Simulation summary

the transition state of the gas-phase protolysis HfI4 + HN(CH3)2 → Hf(N(CH3)2)I3 + HI, singlet path / ωB97X-D3(BJ) / length of the Hf-I bond being cleaved 3.41 Å / MBO(Hf–I) for the breaking bond 0.28 / length of the H-N bond being cleaved 1.85 Å / MBO(H–N) for the breaking bond 0.06 / length of the forming Hf–N bond 2.01 Å / Hf–N Mayer bond order (forming bond) 1.07
gaseous NCl, name: nitrogen monochloride / binary-encounter-Bethe (BEB) theory on Hartree-Fock orbitals with an ωB97M-V threshold (remark: this method missed its lab check) / peak total electron-impact ionisation cross-section 4.55 Å²